Task: estimate the HSE06 result for SrCuZnGa (R3m) (remark: doubtful: it includes the strain energy of another functional's geometry).
Answer: formation energy -0.26 eV per atom

Task: estimate the optB88-vdW result for Sc3N2S (Immm) (remark: doubtful: it includes the strain energy of another functional's geometry).
Answer: formation energy -2.05 eV per atom

Q: What does HSE06 give for Sc4N2SbTe (P-6m2) (remark: doubtful: it includes the strain energy of another functional's geometry)?
A: The formation energy is -1.40 eV per atom.

Q: What does LDA give for Na4AuI2Cl (P2/m)?
A: The formation energy is -1.22 eV per atom.

Task: estimate the HSE06 result for WVSi2 (P-6m2) (remark: doubtful: it includes the strain energy of another functional's geometry).
Answer: formation energy -0.17 eV per atom

Task: estimate the optB86b-vdW result for PbGe2SeTe2 (P3m1) (remark: doubtful: it includes the strain energy of another functional's geometry).
Answer: formation energy -0.23 eV per atom

Task: estimate the r²SCAN result for Ba2ScRuO6 (Fm-3m) (remark: not the ground state).
Answer: formation energy -2.77 eV per atom

Task: estimate the r²SCAN result for iron disilicide (FeSi2) (P4_2/mnm).
Answer: formation energy 0.04 eV per atom
In experiments on FeSi2 (Cmce), the formation enthalpy is -18.6 kcal/mol, or -0.269 eV/atom (298 K).

Task: estimate the HSE06 result for TaV2C2 (R-3m).
Answer: formation energy -0.66 eV per atom

Task: estimate the r²SCAN result for Au2SiBi2 (P21/m).
Answer: formation energy 0.12 eV per atom

Task: estimate the LDA result for CaOs2Al3 (P4/mmm).
Answer: formation energy -0.32 eV per atom

Q: What does r2SCAN+D4 give for Ba4AsSbBr2 (P2/m) (remark: doubtful: it includes the strain energy of another functional's geometry)?
A: The formation energy is -1.90 eV per atom.